| formula | space group | system | method | remark | result |
|---|---|---|---|---|---|
| orthorhombic FeSeS | #31 | +2.25% shear, axes [010] and [001] | HSE06 | - | calculated smallest direct gap 2.478 eV |
| tetragonal TaPO5 | #129 | - | rMS-RPBEl | doubtful: it includes the strain energy of another functional's geometry | formation energy -2.40 eV per atom |
| orthorhombic In3As2N | #36 | - | PBEsol | - | highest zone-centre vibration of the computed cell 491.7 cm⁻¹; energy of mixing from InN and InAs in the P63mc structure 56.20 meV/atom |
| B1 GaP | - | - | LDA | - | density of states within about 0.2 eV of the Fermi level 0.523 states/eV per atom; mean Fermi velocity 8.537 10⁵ m/s; energy relative to the zinc blende structure 346.7 meV/atom |
| monoclinic Ca4TeSI2 | #10 | - | HSE06 | - | density of states within about 0.4 eV of the Fermi level 0.418 states/eV per atom |
| rhombohedral Li2RbSb | #166 | - | PBEsol | - | bulk modulus 17 GPa |
| HfSn2Se4Te2 | C2/m | - | rVV10 | doubtful: the cell and its end members may not have kept one structure | energy of mixing from Hf3Se4Te2 and Sn3Se4Te2 in the C2/m structure -25.85 meV/atom |
| tetragonal Na4Cs4PoTe3 | #107 | - | PET-MAD-S 1.6 (machine-learned potential) | - | formation energy -1.22 eV per atom |
| orthorhombic InPdSb | #69 | - | PBEsol | - | phonon-limited resistivity at 300 K 17.7 μΩ cm |
| tetragonal LiAuSrSi2 | #119 | - | WC | - | volume 19.1 Å³ per atom |
| cubic Ti3ZrC4 | #221 | - | optB88-vdW | - | volume 11.0 Å³ per atom |
| HfTi2C3 | P-3m1 | at 10 GPa | optPBE-vdW | - | density of states within about 0.4 eV of the Fermi level 0.139 states/eV per atom |
| cubic Al4TiHf | #216 | - | HSE06 | - | Poisson's ratio (Hill average) 0.176; longitudinal speed of sound in a polycrystal 6.794 km/s; transverse speed of sound in a polycrystal 4.259 km/s; elastic Debye temperature 548.2 K |
| tetragonal Al5PtCu4 | #123 | - | r²SCAN-L | - | formation energy -0.31 eV per atom |
| orthorhombic Zn3SeTe2 | #25 | - | optB88-vdW | - | calculated smallest direct gap 0.805 eV |
| orthorhombic Hg2AgBSe4 | #31 | - | PBEsol | - | bulk modulus 59 GPa |